Calculated properties

Crystal & Symmetry & Case & Theory & Remark & Result \\
\hline
V3Pd2 & I4/mmm, No. 139 & neutral vacancy on the vanadium sublattice (13-fold site), 25-atom cell & HSE06 hybrid DFT & - & N(E) within ~0.4 eV of EF 0.617 states/eV per atom \\
PdNiTe & Pnma, No. 62 & - & HSE06 hybrid DFT & - & N(E) within ~0.4 eV of EF 0.364 states/eV per atom \\
VTe2 & P-3m1, No. 164 & - & r²SCAN+rVV10 & - & N(E) within ~0.4 eV of EF 0.712 states/eV per atom; near-EF spin polarization 71.62 %; largest local spin magnetic moment μ_spin 1.655 Bohr magnetons \\
CaMgAu5 & I-4m2, No. 119 & - & BEEF-vdW & - & N(E) within ~0.4 eV of EF 0.340 states/eV per atom \\
MgZnAl & P31m & - & GGA-PBEsol & - & N(E) within ~0.4 eV of EF 0.337 states/eV per atom \\
Sr2Pd5Au5 & Pmmm, No. 47 & In at the Au position (12-fold site), 1 in 10 & HSE03 & - & N(E) within ~0.4 eV of EF 0.266 states/eV per atom \\
Ca2ZnGa3Al4 & P-4m2, No. 115 & Sn at the Ga position (4-fold site), 1 in 12 & HSE06 hybrid DFT & - & N(E) within ~0.4 eV of EF 0.198 states/eV per atom \\
Y3Pt2Zn9 & C2/m, No. 12 & neutral vacancy on the Zn sublattice (9-fold site), 28-atom cell & vdW-DF & - & N(E) within ~0.4 eV of EF 0.516 states/eV per atom \\
NbFePd14 & P4/mmm, No. 123 & Co at the Pd position (site 4 of 5), 1 in 28 & HSE12s & - & N(E) within ~0.4 eV of EF 0.454 states/eV per atom; near-EF spin polarization -23.62 %; net spin magnetisation per cell 13.35 Bohr magnetons; largest local spin magnetic moment μ_spin 3.998 Bohr magnetons \\
MnFe14Ge & Cmmm & neutral Ge-on-Fe antisite (site 4 of 6), 32-atom cell & GGA-PBEsol & - & N(E) within ~0.4 eV of EF 0.975 states/eV per atom; near-EF spin polarization 19.76 %; net spin magnetisation per cell 58.42 Bohr magnetons; largest local spin magnetic moment μ_spin 2.235 Bohr magnetons \\
MgGa2 & Fd-3m, No. 227 & neutral vacancy on the Mg sublattice, 48-atom cell & r2SCAN meta-GGA & doubtful & N(E) within ~0.4 eV of EF 0.411 states/eV per atom \\
Zr3Ti2N5 & C2/m & W substituting for Zr (site 1 of 2), 1 in 15 & GGA-PBEsol & - & N(E) within ~0.4 eV of EF 0.379 states/eV per atom \\
HfNbSn2S8 & - & neutral vacancy on the S sublattice (site 5 of 8) in a sheet, 36-atom cell & SOGGA & - & N(E) within ~0.4 eV of EF 0.267 states/eV per atom \\
Hf3Zr2WSi6C12 & P31m, No. 157 & - & GGA-PBEsol & - & N(E) within ~0.4 eV of EF 0.254 states/eV per atom; ΔE_mix vs. P3m1 HfZrSi2C4 and P3m1 HfWSi2C4 -7.961 meV atom⁻¹ \\
Ta7Mo & P-1, No. 2 & neutral C interstitial defect, 32-atom cell & r2SCAN meta-GGA & - & N(E) within ~0.4 eV of EF 1.000 states/eV per atom \\
Fe9ReGe8 & P-62m, No. 189 & far pair & GGA-PBEsol & - & N(E) within ~0.4 eV of EF 0.843 states/eV per atom; near-EF spin polarization -40.11 %; net spin magnetisation per cell 20.4 Bohr magnetons; largest local spin magnetic moment μ_spin 1.512 Bohr magnetons \\
Ti2Fe2CoIrIn2 & P-4m2, No. 115 & - & DFT-LDA & - & N(E) within ~0.4 eV of EF 0.535 states/eV per atom \\
MgScZnIn & F-43m, No. 216 & Ag at the Mg position, 1 in 8 & r²SCAN+SOC & - & N(E) within ~0.4 eV of EF 0.342 states/eV per atom \\
Heusler NbRu2Al & - & - & r2SCAN meta-GGA & - & N(E) within ~0.4 eV of EF 0.074 states/eV per atom \\
Nb5V3C3N5 & P3m1 & - & GGA-PBEsol & - & N(E) within ~0.4 eV of EF 0.511 states/eV per atom; Hill-averaged shear modulus GH 197.3 GPa; VRH Young's modulus 490.3 GPa; single-crystal elastic constant C11 566.0 GPa; single-crystal elastic constant C12 195.1 GPa; single-crystal elastic constant C13 132.5 GPa \\
NbMo3S6Se2 & Pm, No. 6 & - & optB88-vdW & - & N(E) within ~0.4 eV of EF 0.331 states/eV per atom \\
1T-ZrTe2 & - & Pd at the Zr position, 1 in 9 & vdW-DF-cx & - & N(E) within ~0.4 eV of EF 0.378 states/eV per atom \\
V12Ga3Sn & Pmmm, No. 47 & neutral vacancy on the vanadium sublattice (site 4 of 5), 32-atom cell & DFT-LDA & - & N(E) within ~0.4 eV of EF 1.357 states/eV per atom \\
Ti6CuGa2 & P-62m & - & HISS & - & N(E) within ~0.4 eV of EF 0.681 states/eV per atom \\
Ni2AgIn & P-6m2, No. 187 & Mg at the In position (9-fold site), 1 in 9 & r²SCAN+SOC & - & N(E) within ~0.4 eV of EF 0.928 states/eV per atom \\
Ga3Bi & P4mm, No. 99 & Sb at the Bi position, 1 in 8 & HISS & - & N(E) within ~0.4 eV of EF 0.393 states/eV per atom \\
HfCoAl5 & P4/mmm, No. 123 & neutral vacancy on the Hf sublattice, 28-atom cell & mBEEF & - & N(E) within ~0.4 eV of EF 0.319 states/eV per atom \\
Y3Cu9Al2 & C2/m, No. 12 & neutral vacancy on the Cu sublattice (6-fold site), 28-atom cell & r2SCAN meta-GGA & - & N(E) within ~0.4 eV of EF 0.494 states/eV per atom \\
ordered Sn0.5Si0.5C & R3m, No. 160 & Bi at the Sn position, 1 in 7 & r²SCAN+D3(BJ) & - & N(E) within ~0.4 eV of EF 0.116 states/eV per atom \\
ordered Sc4FeIn0.5Ga2.5 & I4/mmm, No. 139 & - & r²SCAN+rVV10 & - & N(E) within ~0.4 eV of EF 0.398 states/eV per atom \\
Mg7InCu2Ga2 & I212121, No. 24 & far pair & GGA-PBEsol & - & N(E) within ~0.4 eV of EF 0.365 states/eV per atom \\
LaIrSiP & P4/nmm, No. 129 & neutral vacancy on the P sublattice, 32-atom cell & vdW-DF2 & - & N(E) within ~0.4 eV of EF 0.376 states/eV per atom \\